When MoWO5 [I4mm] (at 8 GPa) is calculated with PBE, the volume is 17 Å³ per atom.
We ran PBEsol on Ge2 Ni1 Pt1 [Pmc2_1, no. 26] and found that its volume is 15 Å³ per atom.